Calculated properties

DFT-r2SCAN predicts that YMn₂AsN (space group #63) has an electronic DOS at the Fermi energy of 0.40 per eV per atom.
DFT-r2SCAN gives VMoCrMn (space group #216) a saturation magnetisation μ_0M_s of 0.080 T and a spin polarization at the Fermi level of 9 %.
r²SCAN+U gives rhombohedral CoZrF₆ an ab-plane hole mass of 32 m_0.
r²SCAN with spin–orbit coupling gives TiMnCoPt (space group #216) a spin magnetization of 1.22 T.
DFT-HSE06 gives LiFe₃Cl₈ (space group #12) a calculated energy band gap of 1.69 eV.
DFT-r2SCAN predicts that Ta3RuRh2 (space group P4/mmm) has a total DOS at the Fermi energy calculated with SOC of 0.90 per eV per atom and a spin-orbit-corrected cohesive energy E_coh of 6.95 eV/atom.
DFT-r2SCAN gives YZrPb (space group #129) a plasma frequency of 1.84 eV, an rms Fermi velocity ⟨v_F²⟩^(1/2) of 2.36 ×10⁵ m/s, a ρλ of 38.6 ×10⁻¹⁶ Ω m², a min. plasma freq. of 1.14 eV, a largest intraband plasma frequency of 2.11 eV and a resistivity–mean free path product along the best axis of 30.4 ×10⁻¹⁶ Ω m².
DFT-r2SCAN predicts that Sc₃Zn₇Al₂ (space group #166) has a plasma frequency of 3.11 eV, an rms Fermi velocity ⟨v_F²⟩^(1/2) of 3.10 ×10⁵ m/s, a ρλ of 17.2 ×10⁻¹⁶ Ω m², a min. plasma freq. of 3.05 eV, a largest intraband plasma frequency of 3.23 eV and a resistivity–mean free path product along the best axis of 16.1 ×10⁻¹⁶ Ω m².
DFT-r2SCAN predicts that Pd₅AgBi₂ (space group #139) has a palladium 4d occupation number per atom of 9.4, an occupied Pd 4d band centre relative to EF of -2.51 eV, a silver 4d occupation number per atom of 9.8, an occupied Ag 4d band centre relative to EF of -4.43 eV, a bismuth 6s occupation number per atom of 1.8 and an occupied Bi 6s band centre relative to EF of -10.87 eV.
DFT-r2SCAN gives Co4Ni4Pt (space group I4/mmm) a total magnetic moment per atom of 1.19 μB/atom.
DFT-r2SCAN predicts that TiFeAs (space group #189) has a modulus of elasticity in shear of 86.9 GPa, a Young's modulus (Y) of 219 GPa, a Poisson's coefficient ν of 0.26, a mass density of 7.11 g/cm^3, a bulk modulus (K) of 154 GPa and a universal anisotropic index of 0.19.
DFT-r2SCAN predicts that HfZrPd2 (space group P4/mmm) has a hafnium 5d occupation number per atom of 2.9, an occupied Hf 5d band centre relative to EF of -2.63 eV, a zirconium 4d occupation number per atom of 2.9, an occupied Zr 4d band centre relative to EF of -2.53 eV, a palladium 4d occupation number per atom of 9.2 and an occupied Pd 4d band centre relative to EF of -3.96 eV.
DFT-r2SCAN predicts that MnAg2Au (space group I-4m2) has an electric field gradient Vzz at Mn of 0.19 ×10²¹ V/m², a ηQ(Mn) of 0.68, a magnitude of e²qQ/h at the Mn site of 1.51 MHz and a frequency of the uppermost Mn NQR line of 0.423 MHz.
r²SCAN+rVV10 gives Sr₂Ca₂Bi₂S (space group #139) an energy above hull (E_hull) of 0.0 meV per atom, an atomisation energy per atom of 3.86 eV/atom, a mass density of 4.99 g/cm^3 and a formation energy with SOC of -1.479 eV/atom.
DFT-r2SCAN predicts that Mn2RhPt (space group I4/mmm) has a wavelength at the reflectance minimum of 410 nm and a reflectance R(λ_dip) of 58 %.
DFT-r2SCAN predicts that Ta₃Ru₂Rh (space group #123) has a wavelength at the reflectance minimum of 610 nm and a reflectance R(λ_dip) of 53 %.